AgZnVO$_{4}$ [I$\bar{4}$, no. 82], silicon at the vanadium position by DFT-HSE06 (remark: further charges may be stable) → (0/-1) thermodynamic transition level above the valence band edge 0.96 eV, (0/-1) thermodynamic transition level below the conduction band edge 2.80 eV
InGaS3 [Cmc21], Mg on Ga's site by DFT-HSE06 → (+3/+1) thermodynamic transition level above the valence band edge 0.46 eV, (+3/+1) thermodynamic transition level below the conduction band edge 2.31 eV, (+1/-1) thermodynamic transition level above the valence band edge 0.70 eV, (+1/-1) thermodynamic transition level below the conduction band edge 2.07 eV
BaBi2O5 [Cmcm], (010) surface, ending in 2 O over Ba by DFT-r2SCAN → E$_{vac}$ − E$_{F}$ 4.7 eV
Ag$_{2}$CdSnS$_{4}$ [I$\bar{4}$2m, no. 121], (0 0 1) slab, terminated by a half layer of Ag over 2 S, from the bulk band edges by r2SCAN+rVV10 → electron affinity 4.8 eV
Ba(AsF$_{6}$)F [P$\bar{1}$, no. 2], potassium at the barium position by r2SCAN with HSE06 band edges → (+1/0) thermodynamic transition level above the valence band edge 0.54 eV, (+1/0) thermodynamic transition level below the conduction band edge 5.85 eV, (0/-1) thermodynamic transition level above the valence band edge 1.55 eV, (0/-1) thermodynamic transition level below the conduction band edge 4.83 eV
Ni$_{0.75}$Sn$_{0.25}$O [P1, no. 1], chemically disordered alloy by r2SCAN+U (remark: The cell didn't keep the structure that is given, since its atoms moved up to 2.6 Å from their sites and it was strained by 18%, so its values are those of a distorted form) → avg. interatomic distance for bonded Ni–O pairs 2.20 Å, avg. interatomic distance for bonded Sn–O pairs 2.72 Å
Y$_{0.375}$Bi$_{0.625}$VO$_{4}$ [I4$_{1}$/amd, no. 141], chemically disordered alloy by DFT-HSE06 → calculated band gap E$_{g}$ 4.2 eV
Zn2TeSe [R3m], Te on Zn's site, site 3a at 0 0 0, in the growth that favours it most by r2SCAN+rVV10 with HSE06 band edges → defect formation energy at the valence band maximum (q = +2) 1.59 eV, defect formation energy at the valence band maximum (q = +1) 1.81 eV, defect formation energy at the valence band maximum (q = 0) 2.42 eV, defect formation energy at the valence band maximum (q = -1) 3.41 eV, defect formation energy at the valence band maximum (q = -2) 4.55 eV